First-principles data

We ran TASK on r²SCAN geometries on Sb_Sn-doped Zn₂SnO₄ (P₄₁₂₂) at 6.25% Sn-site occupancy, 7.7×10²⁰ cm⁻³ (periodic charge-neutral doping, pristine r2SCAN lattice constants, SOC not included) (remark: the same calculation in HSE06 missed its lab check) and found that its absorption-edge blueshift of the pristine host in the rigid-band approximation (RBA) at equivalent electron doping is 0.881 eV, its optical effective mass of the undoped host in the rigid-band approximation at the same electron concentration is 0.416 m₀ and its rigid-band unscreened plasma energy of the pristine host at equal electron density is 1.60 eV.
We ran LAK on r²SCAN geometries on ZnTe (F-43m) with Cu on 3.12% of the Zn sites (5.6×10²⁰ cm⁻³) (periodic array of neutral dopants, at the undoped r2SCAN+rVV10 lattice, no spin-orbit coupling) (remark: the same calculation in HSE06 missed its lab check) and found that its ΔE_BM (pristine host, rigid-band model, equal hole density) is 0.291 eV, its optical m* (undoped host, RBA, same hole density p) is 0.528 m₀ and its ħω_p (unscreened, undoped host in the RBA, equal hole density) is 1.21 eV.
We ran TASK on r²SCAN geometries on GaSb (F-43m) with S on 3.12% of the Sb sites (5.5×10²⁰ cm⁻³) (periodic array of neutral dopants, at the undoped r2SCAN+rVV10 lattice, no spin-orbit coupling) (remark: the same calculation in HSE06 missed its lab check; the sampled k-points may miss some valleys) and found that its optical gap widening in a charged cell of the undoped host with as many extra electrons and a uniform positive background is 0.597 eV, its m*_opt (undoped host + jellium, same electron concentration) is 0.175 m₀ and its unscreened plasma frequency of the undoped host with the same number of electrons in a jellium background is 2.08 eV.
When Be-substituted InSb (F-43m, 1.56% Be occupancy on the In site, 2.3×10²⁰ cm⁻³) (non-SOC calculation, ordered array of charge-neutral dopants, undoped r2SCAN+rVV10 cell parameters) is calculated with r2SCAN (remark: the same calculation in HSE06 missed its lab check), the ΔE_BM (pristine host, rigid-band model, equal hole density) is 0.257 eV, the optical m* (undoped host, RBA, same hole density p) is 0.364 m₀ and the ħω_p (unscreened, undoped host in the RBA, equal hole density) is 0.924 eV.
When Zn2SnO4 (P4122) with Cl on 1.56% of the O sites (7.7×10²⁰ cm⁻³) (periodic array of neutral dopants, site beside 3 Zn and 1 Sn, at the undoped r2SCAN lattice, no spin-orbit coupling) is calculated with TASK on r²SCAN geometries (remark: the same calculation in HSE06 missed its lab check), the absorption-edge blueshift of the pristine host in the rigid-band approximation (RBA) at equivalent electron doping is 0.881 eV, the optical effective mass of the undoped host in the rigid-band approximation at the same electron concentration is 0.416 m₀ and the rigid-band unscreened plasma energy of the pristine host at equal electron density is 1.60 eV.
We ran LAK on r²SCAN geometries on ZnTe (F-43m) with a substitutional chlorine concentration of 1.1×10²¹ cm⁻³ (6.25% of the tellurium sublattice) (non-SOC calculation, ordered array of charge-neutral dopants, undoped r2SCAN+rVV10 cell parameters) (remark: the same calculation in HSE06 missed its lab check) and found that its absorption-edge blueshift of the pristine host in the rigid-band approximation (RBA) at equivalent electron doping is 0.635 eV, its optical effective mass of the undoped host in the rigid-band approximation at the same electron concentration is 0.290 m₀ and its rigid-band unscreened plasma energy of the pristine host at equal electron density is 2.30 eV.
When GaAlAs₂ (P-4m2) doped with selenium to 6.8×10²⁰ cm⁻³ (3.12% of the arsenic sites) (non-SOC calculation, ordered alloy host at its undoped r2SCAN lattice constants, periodic neutral impurity array) is calculated with HSE06 on r²SCAN geometries (remark: this method missed its lab check; the sampled k-points may miss some valleys), the optical gap widening in a charged cell of the undoped host with as many extra electrons and a uniform positive background is 0.335 eV, the m*_opt (undoped host + jellium, same electron concentration) is 0.323 m₀ and the unscreened plasma frequency of the undoped host with the same number of electrons in a jellium background is 1.71 eV.
We ran LAK on r²SCAN geometries on MgZnO2 (Pmc21) with Nb on 6.25% of the Mg sites (1.3×10²¹ cm⁻³) (ordered alloy, periodic array of neutral dopants, at the undoped r2SCAN lattice, no spin-orbit coupling) (remark: the same calculation in HSE06 missed its lab check) and found that its absorption-edge blueshift of the pristine host in the rigid-band approximation (RBA) at equivalent electron doping is 1.094 eV, its optical effective mass of the undoped host in the rigid-band approximation at the same electron concentration is 0.505 m₀ and its rigid-band unscreened plasma energy of the pristine host at equal electron density is 1.90 eV.